Simulation summary

| crystal | symmetry | case | theory | result |
|---|---|---|---|---|
| Hg3Zn3STe5 | P3m1, No. 156 | - | Stillinger-Weber (force field) | lowest optical phonon frequency at Γ (imaginary shown as negative) 22.06 cm⁻¹ |
| Hf2CN | C2/m, No. 12 | in the Nb2CN lattice | r2SCAN meta-GGA | mean nearest-neighbour distance 2.214 Å; average distance from the Hf site to its 6 nearest neighbors 2.225 Å |
| BiIn | P4/mmm, No. 123 | - | PET-OMAD-S (machine-learned potential) | bulk modulus B 47 GPa |
| Pt2InSb | P2_1/m, No. 11 | - | PET-OMat-S (machine-learned potential) | formation enthalpy -0.37 eV atom⁻¹ |